{"formula": "splitting of Si(OSiH3)(OH)2-OSiH3 (model cluster for SiO2) at its Si–O bond by aqueous HF with two etchant molecules taking part", "case": "3 further explicit waters, etchant at 1 mol/L, its parts already together, associative path", "xc": "ωB97M-V/SMD//B3LYP-D4", "remark": "this method missed its lab check", "electronic energy of the product complex relative to the isolated reactants [kJ mol⁻¹]": -48.7}
{"formula": "cleavage of the Si–O bond by HF in water for the Si(OH)3-OSiH3 cluster model of SiO2", "case": "2 further explicit waters, etchant at 1 mol/L, associative path", "xc": "ωB97M-V/SMD//B3LYP-D4", "remark": "this method missed its lab check", "electronic energy of the product complex relative to the isolated reactants [kJ mol⁻¹]": -51.3}
{"formula": "aqueous Al(OH)2(H2O)-NHAl(OH)2(H2O) + HF2⁻ reaction (Al–N cleavage, AlN cluster model)", "case": "3 further explicit waters, etchant at 1 mol/L, a path on which the metal first binds the new group", "xc": "ωB97M-V/SMD//B3LYP-D4", "remark": "this method missed its lab check; includes the metal's uptake of water; the metal may hold too few waters; forms with a further bridge, which can be much lower, were left out", "electronic energy of the product complex relative to the isolated reactants [kJ mol⁻¹]": -191.1}
{"formula": "aqueous cleavage of the Hf-O bond of Hf(OH)3-OZr(OH)3 (a cluster model of doped or mixed HfO2) by F⁻", "case": "3 further explicit waters, etchant at 1 mol/L, a path on which the metal first binds the new group", "xc": "ωB97M-V/SMD//B3LYP-D4", "remark": "this method missed its lab check; includes the metal's uptake of water; the metal may hold too few waters; forms with a further bridge, which can be much lower, were left out", "electronic energy of the product complex relative to the isolated reactants [kJ mol⁻¹]": -150.6}
{"formula": "aqueous cleavage of the Si-O bond of Si(OH)2-O in the ring Si(OH)2O(SiH2O)3 (a cluster model of SiO2) by acid hydrolysis with H3O⁺", "case": "3 further explicit waters, etchant at 1 mol/L, associative path", "xc": "ωB97M-V/SMD//B3LYP-D4", "remark": "this method missed its lab check; probably too high, as the hydronium must stay beside the bond", "electronic energy of the product complex relative to the isolated reactants [kJ mol⁻¹]": -17.3}
{"formula": "aqueous cleavage of the Si-H bond of Si(NH2)3-H (a cluster model of hydrogen-rich nitride or polysilazane) by OH⁻", "case": "3 further explicit waters, etchant at 1 mol/L, associative path", "xc": "ωB97M-V/SMD//B3LYP-D4", "remark": "this method missed its lab check", "electronic energy of the product complex relative to the isolated reactants [kJ mol⁻¹]": -118.7}
{"formula": "F⁻-induced rupture of the Si–Si bond in the model silicon cluster Si(SiH3)2(OH)-SiH3 in water with NH4⁺ present", "case": "3 further explicit waters, etchant at 1 mol/L, its parts already together, associative path", "xc": "ωB97M-V/SMD//B3LYP-D4", "remark": "this method missed its lab check", "electronic energy of the product complex relative to the isolated reactants [kJ mol⁻¹]": -112.0}
{"formula": "the aqueous cleavage of the Si-O bond of SiH(OH)2-OSiH3 (a cluster model of hydrogen silsesquioxane) by H3PO4", "case": "3 further explicit waters, etchant at 1 mol/L, associative path", "xc": "ωB97M-V/SMD//B3LYP-D4", "remark": "this method missed its lab check", "electronic energy of the product complex relative to the isolated reactants [kJ mol⁻¹]": -38.5}
{"formula": "aqueous cleavage of the Ge-Ge bond of Ge(GeH3)(OH)2-GeH3 (a cluster model of germanium) by HF with H3O⁺", "case": "3 further explicit waters, etchant at 1 mol/L, its parts already together, associative path", "xc": "ωB97M-V/SMD//B3LYP-D4", "remark": "this method missed its lab check", "electronic energy of the product complex relative to the isolated reactants [kJ mol⁻¹]": -76.0}
{"formula": "the aqueous cleavage of the Si-O bond of SiF2-O in the ring SiF2O(SiH2O)2 (a cluster model of strained SiO2) by water (helped by H3PO4)", "case": "3 further explicit waters, etchant at 1 mol/L, associative path", "xc": "ωB97M-V/SMD//B3LYP-D4", "remark": "this method missed its lab check", "electronic energy of the product complex relative to the isolated reactants [kJ mol⁻¹]": -43.1}
{"formula": "aqueous cleavage of the Ge-Ge bond of Ge(OGeH3)3-GeH3 (a cluster model of germanium under its native oxide) by water", "case": "3 further explicit waters, in pure water, associative path", "xc": "ωB97M-V/SMD//B3LYP-D4", "remark": "this method missed its lab check", "electronic energy of the product complex relative to the isolated reactants [kJ mol⁻¹]": -33.3}
{"formula": "the aqueous cleavage of the Si-N bond of Si(NHSiH3)2F-NHSiH3 (a cluster model of silicon nitride) by water (helped by F⁻)", "case": "3 further explicit waters, etchant at 1 mol/L, associative path", "xc": "ωB97M-V/SMD//B3LYP-D4", "remark": "this method missed its lab check", "electronic energy of the product complex relative to the isolated reactants [kJ mol⁻¹]": -72.5}
{"formula": "Si–N bond cleavage in the silicon oxynitride cluster model Si(OSiH3)2(NH2)-NHSiH3 by OH⁻ in aqueous solution", "case": "3 further explicit waters, etchant at 1 mol/L, associative path", "xc": "ωB97M-V/SMD//B3LYP-D4", "remark": "this method missed its lab check", "electronic energy of the product complex relative to the isolated reactants [kJ mol⁻¹]": -99.3}
{"formula": "breaking of the Ti-O bond in a cluster model of TiO2, TiF3-OTi(OH)3, on reaction with F⁻ in the aqueous phase", "case": "3 further explicit waters, etchant at 1 mol/L, a path on which the metal first binds the new group", "xc": "ωB97M-V/SMD//B3LYP-D4", "remark": "this method missed its lab check; includes the metal's uptake of water; the metal may hold too few waters; forms with a further bridge, which can be much lower, were left out", "electronic energy of the product complex relative to the isolated reactants [kJ mol⁻¹]": -106.4}
{"formula": "Ge–O bond breaking by H3PO4(aq) in the oxide of SiGe modeled as a Ge(OH)3-OSi(OH)3 cluster", "case": "3 further explicit waters, etchant at 1 mol/L, associative path", "xc": "ωB97M-V/SMD//B3LYP-D4", "remark": "this method missed its lab check", "electronic energy of the product complex relative to the isolated reactants [kJ mol⁻¹]": -63.8}
{"formula": "the aqueous cleavage of the Ge-S bond of Ge(OH)3-SGeH3 (a cluster model of sulfur-passivated germanium) by H2O2 (keeping its O-O bond)", "case": "3 further explicit waters, etchant at 1 mol/L, associative path", "xc": "ωB97M-V/SMD//B3LYP-D4", "remark": "this method missed its lab check", "electronic energy of the product complex relative to the isolated reactants [kJ mol⁻¹]": 1.1}
{"formula": "Sn-O bond-breaking reaction in aqueous etching of Sn silicate by the F⁻ ion (cluster model Sn(OH)3-OSi(OH)3)", "case": "3 further explicit waters, etchant at 1 mol/L, a path on which the metal first binds the new group", "xc": "ωB97M-V/SMD//B3LYP-D4", "remark": "this method missed its lab check; includes the metal's uptake of water; the metal may hold too few waters; forms with a further bridge, which can be much lower, were left out", "electronic energy of the product complex relative to the isolated reactants [kJ mol⁻¹]": -132.1}
{"formula": "cleavage of the Si–F bond in SiF3-F by aqueous H3PO4", "case": "3 further explicit waters, etchant at 1 mol/L, associative path", "xc": "ωB97M-V/SMD//B3LYP-D4", "remark": "this method missed its lab check", "electronic energy of the product complex relative to the isolated reactants [kJ mol⁻¹]": -47.6}
{"formula": "cleavage of the Ti–O bond by NH3 in water for the Ti(OH)3-OTi(OH)3 cluster model of TiO2", "case": "3 further explicit waters, etchant at 1 mol/L, a path on which the metal first binds the new group", "xc": "ωB97M-V/SMD//B3LYP-D4", "remark": "this method missed its lab check; includes the metal's uptake of water; the metal may hold too few waters; forms with a further bridge, which can be much lower, were left out", "electronic energy of the product complex relative to the isolated reactants [kJ mol⁻¹]": -52.7}
{"formula": "aqueous silicon nitride etch step in which water breaks the Si-N bond of the model cluster Si(NH2)3-N(SiH3)2 with the help of ethylene diamine", "case": "3 further explicit waters, etchant at 1 mol/L, associative path", "xc": "ωB97M-V/SMD//B3LYP-D4", "remark": "this method missed its lab check", "electronic energy of the product complex relative to the isolated reactants [kJ mol⁻¹]": -59.9}
{"formula": "aqueous silicon nitride etch step in which water breaks the Si-N bond of the model cluster Si(OH)3-NH2 with the help of ethylene diamine", "case": "3 further explicit waters, etchant at 1 mol/L, associative path", "xc": "ωB97M-V/SMD//B3LYP-D4", "remark": "this method missed its lab check", "electronic energy of the product complex relative to the isolated reactants [kJ mol⁻¹]": -98.8}
{"formula": "Si-O bond breaking by aqueous HF/H3PO4 etchant in the Si(OSiH3)2(CH3)-OSiH3 cluster model of low-k carbon-doped oxide", "case": "3 further explicit waters, etchant at 1 mol/L, its parts already together, associative path", "xc": "ωB97M-V/SMD//B3LYP-D4", "remark": "this method missed its lab check", "electronic energy of the product complex relative to the isolated reactants [kJ mol⁻¹]": -47.3}
{"formula": "aqueous Si(OH)2F-OSiH3 + H2O2 reaction (Si–O cleaved, etchant O–O bond preserved, SiO2 cluster model)", "case": "3 further explicit waters, etchant at 1 mol/L, associative path", "xc": "ωB97M-V/SMD//B3LYP-D4", "remark": "this method missed its lab check", "electronic energy of the product complex relative to the isolated reactants [kJ mol⁻¹]": -11.3}
{"formula": "wet chemical oxidation of the Ge-Si bond in SiGe (cluster model Ge(SiH3)2(OH)-SiH3) by aqueous H2O2", "case": "3 further explicit waters, etchant at 1 mol/L, multistep oxidation", "xc": "ωB97M-V/SMD//B3LYP-D4", "remark": "this method missed its lab check", "electronic energy of the product complex relative to the isolated reactants [kJ mol⁻¹]": -487.4}
{"formula": "aqueous-phase Si-Si bond-breaking reaction of HF2⁻ with the Si(OH)-Si dimer of a nine-atom Si(100) cage saturated with hydrogen (a cluster model of silicon)", "case": "3 further explicit waters, etchant at 1 mol/L, associative path", "xc": "ωB97M-V/SMD//B3LYP-D4", "remark": "this method missed its lab check", "electronic energy of the product complex relative to the isolated reactants [kJ mol⁻¹]": -133.4}
{"formula": "the aqueous cleavage of the Ge-Cl bond of Ge(OH)3-Cl by H3PO4", "case": "3 further explicit waters, etchant at 1 mol/L, associative path", "xc": "ωB97M-V/SMD//B3LYP-D4", "remark": "this method missed its lab check", "electronic energy of the product complex relative to the isolated reactants [kJ mol⁻¹]": -49.8}
{"formula": "the aqueous cleavage of the Si-Ge bond of SiH2F-GeH3 (a cluster model of SiGe) by HF", "case": "3 further explicit waters, etchant at 1 mol/L, associative path", "xc": "ωB97M-V/SMD//B3LYP-D4", "remark": "this method missed its lab check", "electronic energy of the product complex relative to the isolated reactants [kJ mol⁻¹]": -126.4}
{"formula": "cleavage of the Hf–O bond by H2SO4 in water for the Hf(OH)3-OHf(OH)3 cluster model of HfO2", "case": "3 further explicit waters, etchant at 1 mol/L, its parts already together, a path on which the metal first binds the new group", "xc": "ωB97M-V/SMD//B3LYP-D4", "remark": "this method missed its lab check; includes the metal's uptake of water; the metal may hold too few waters; forms with a further bridge, which can be much lower, were left out", "electronic energy of the product complex relative to the isolated reactants [kJ mol⁻¹]": -236.7}
{"formula": "wet-etch reaction in which aqueous HF2⁻ breaks the Si-Si bond of silicon modeled as a SiH2(OH)-SiH2OH cluster", "case": "3 further explicit waters, etchant at 1 mol/L, associative path", "xc": "ωB97M-V/SMD//B3LYP-D4", "remark": "this method missed its lab check", "electronic energy of the product complex relative to the isolated reactants [kJ mol⁻¹]": -199.0}
{"formula": "oxidation by aqueous peracetic acid (PAA) of the Si-H bond in silicon modeled as a Si(SiH3)2(OH)-H cluster", "case": "3 further explicit waters, etchant at 1 mol/L, multistep oxidation", "xc": "ωB97M-V/SMD//B3LYP-D4", "remark": "this method missed its lab check", "electronic energy of the product complex relative to the isolated reactants [kJ mol⁻¹]": -489.1}
{"formula": "breaking of the Si-N bond in a cluster model of SiCN, Si(NH2)3-NHCH3, on reaction with F⁻ in the aqueous phase", "case": "3 further explicit waters, etchant at 1 mol/L, associative path", "xc": "ωB97M-V/SMD//B3LYP-D4", "remark": "this method missed its lab check", "electronic energy of the product complex relative to the isolated reactants [kJ mol⁻¹]": -76.0}
{"formula": "the aqueous cleavage of the P-O bond of PO(OH)2-OSi(OH)3 (a cluster model of phosphosilicate glass) by water", "case": "3 further explicit waters, in pure water, associative path", "xc": "ωB97M-V/SMD//B3LYP-D4", "remark": "this method missed its lab check", "electronic energy of the product complex relative to the isolated reactants [kJ mol⁻¹]": -62.9}